PBEsol run on Al2 Ga5 Sb7 in I-4m2, point defect Sn_{Sb} (site 4 of 4), with 7.14% tin (remark: doubtful) finished: total spin moment ms of the cell = 0.406 Bohr magnetons, maximum local spin moment = 0.057 Bohr magnetons
r2SCAN run on zeta-Ti4N3 finished: formation energy from the elements = -1.76 eV/atom
HSE06 run on Mg3Y3PtPd2 in P31m, neutral Y vacancy, 54-atom cell finished: electronic density of states near the Fermi level (within about 0.4 eV) = 0.557 states/eV per atom
PBEsol+SOC run on MgC2 (magnesium acetylide) in P42/mnm, point defect Rh_{Mg}, 1 out of 16 finished: total spin moment ms of the cell = 0.994 Bohr magnetons, maximum local spin moment = 0.730 Bohr magnetons, magnitude of the largest atomic orbital magnetic moment = 0.098 Bohr magnetons
HISS+SOC run on AlSb (aluminum antimonide) in P42/mnm, (101) surface, 11.3 Å thick layer finished: calculated band gap = 1.44 eV [lab value: bulk AlSb (F-43m): band gap = 1.63 eV (300 K, bulk)]
r2SCAN run on KLiSO4 (lithium potassium sulfate) in P63, point defect N_{O} (2-fold site), 1 out of 24 finished: energy of substitution = 5.34 eV
rVV10 run on Cl1 H1 O1 Th1 in R-3m, atomically thin sheet, 2-layer finished: cleavage energy Ecl = 0.29 J/m^2
r2SCAN run on Cu1 Pt1 Zr4 in I422 finished: formation energy from the elements = -0.49 eV/atom